At the HSE06@PBE level, Al7 In1 N8 in No. 156 (+2% biaxial strain in the (10-10) plane) shows a calculated Eg^dir of 2.328 eV.
At the PBE+D4 level, Al3 As2 In1 Sb2 in No. 38 shows a calculated Eg^dir of 0.360 eV.